A Si dangling bond (backed by three Si, a centre of the Pb family) with Sb in place of the Si near the interface of SiO2/Si(001) (model 3) (0.9 Å from interface 1 on the Si side) was studied in r2SCAN (remark: one site in one model; shallow levels aren't counted), where its stable charge state throughout the Si band gap equals 0.00 e.

the complex of Cl with a Si dangling bond (three Si neighbors) in the vicinity of the Si(001)/HfSiO4 interface (at a depth of 0.6 Å in Si, measured from interface 2 between its lower (001) face and HfSiO4) was studied in HISS (remark: one site in one model; shallow levels aren't counted; a lower structure may be missing), where its stable charge state throughout the Si band gap equals 0.00 e.

H interstitial near the Al2O3–Si(001) interface (0.8 Å into amorphous Al2O3 from interface 2 (lower Si(001)/Al2O3 interface), bonded to 1 O at charge +1 and to 1 Si at charge -1) was studied in TASK (remark: one site in one model; shallow levels aren't counted; its depth differs with its charge), where its stable charge state throughout the Si band gap equals -1 e.

Within HISS, interstitial Si near the interface of Si4O5N2 on Si(001) (4.4 Å into the amorphous Si4O5N2 from interface 1, bonded to 1 N + 1 O at charge +2, bonded to 1 H + 1 N + 1 O + 1 Si at charge 0) (remark: one site in one model; shallow levels aren't counted; the defect moves or rebonds away from this site) is found to have a stable charge state throughout the Si band gap of 0.00 e.

Within HISS, a 4H-decorated Si vacancy near the Si3N4/Si(001) interface (1.2 Å from interface 1 on the Si side) (remark: one site in one model; shallow levels aren't counted) is found to have a stable charge state throughout the Si band gap of 0.00 e.